Simulation summary

When a (010) film of Ca2PdAu (about 9 Å thick (on the ordered crystal's own axes), with Zn for the outermost Au) is calculated with PBEsol, the average distance from each atom to its closest neighbor is 2.751 Å, the thickness d from the bottommost to the topmost atom is 6.762 Å and the nearest-neighbour separation between a substitutional atom and the host film is 2.598 Å.
When an isolated sheet of HfSn2S2Se4 (No. 12) (1 monolayer) is calculated with HSE06+D3, the average distance from each atom to its closest neighbor is 2.623 Å, the thickness d from the bottommost to the topmost atom is 3.193 Å, the lattice parameter along the a axis is 3.731 Å and the b-axis length is 19.50 Å.